DFT results

| crystal | case | method | remark | result |
|---|---|---|---|---|
| H-covered Mo(110) at a coverage of 10.7 H atoms/nm², starting from the clean surface | reaction 1/2 H2(g) → H(surface), 0.84 nm² supercell | rev-vdW-DF2//r2SCAN+rVV10 | r2SCAN+rVV10 missed its lab check | mean reaction energy between zero coverage and this coverage -0.71 eV; ΔEr averaged over the coverage interval starting at 7.2 nm⁻² and ending at this coverage -0.67 eV |
| initially unpassivated, dimerized germanium (100) in the buckled p(2×2) structure, after adsorbing 1.6 hydrogen atoms per nm² | reaction H(g) → H(surface), 1.28 nm² supercell | RPBE//r2SCAN+rVV10 | r2SCAN+rVV10 missed its lab check on metals | mean reaction energy between zero coverage and this coverage -2.63 eV |
| MoS2 monolayer with an O adatom density of 11.5 nm⁻² | reaction H2O(g) → O(surface) + H2(g), 1.40 nm² supercell | RPBE//r2SCAN+rVV10 | not checked against measurements; a rebuilt layer, which a real surface needn't reach | mean reaction energy between zero coverage and this coverage 1.44 eV |
| O-covered Pt(111) at a coverage of 30.0 O atoms/nm², starting from the clean surface | reaction O(g) → O(surface), 0.80 nm² supercell | r2SCAN+rVV10 | this method missed its lab check; a rebuilt layer, which a real surface needn't reach; r2SCAN+rVV10's magnetism here may be an artefact | mean reaction energy between zero coverage and this coverage -3.72 eV |
| initially bare AlN(10-10), after replacing 1.1 N per nm² by 3 Br each | reaction N(surface) + 3/2 Br2(g) → 3 Br(surface) + 1/2 N2(g), 0.93 nm² cell | r2SCAN+rVV10 | not checked against measurements | mean reaction energy between zero coverage and this coverage -5.78 eV |
| initially bare Si0.5Ge0.5(100), with buckled dimers (p(2×2)), after adsorbing 4.9 Br per nm² | reaction 1/2 Br2(g) → Br(surface), 1.23 nm² supercell | HSE06//r2SCAN+rVV10 | r2SCAN+rVV10 missed its lab check on metals; one random arrangement of the alloy | mean reaction energy between zero coverage and this coverage -2.01 eV; ΔEr averaged over the coverage interval starting at 3.3 nm⁻² and ending at this coverage -1.89 eV |
| initially clean a-HfO2 after O → 2 F exchange at 0.8 O sites per nm² | reaction O(surface) + F2(g) → 2 F(surface) + 1/2 O2(g), 1.20 nm² supercell | r2SCAN+rVV10 | not checked against measurements; one patch of a glass that a learned potential made | mean reaction energy between zero coverage and this coverage -6.23 eV |
| F-substituted, OH-terminated amorphous Al2O3 (rearranged, 3.6 OH nm⁻² replaced) | reaction OH(surface) + 1/2 F2(g) → F(surface) + 1/2 O2(g) + 1/2 H2(g), 1.11 nm² supercell | r2SCAN+rVV10 | not checked against measurements; a rebuilt layer, which a real surface needn't reach; one patch of a glass that a learned potential made | mean reaction energy between zero coverage and this coverage -0.86 eV |